Computed values

PBEsol run on Hf2ZrTiWN5 (Imm2) (remark: doubtful: the cell and its end members may not have kept one structure) finished: mixing energy relative to Hf2ZrTi2N5 and Hf2ZrW2N5 in the Imm2 structure = 8.728 meV per atom